## atomic H adsorbed on Al-terminated θ-CuAl2(001) precovered with 10.9 H per nm², simulation cell of 1.83 nm² in the surface plane
rev-vdW-DF2 results
shortest bond from adsorbate H to surface Al: 1.60 Å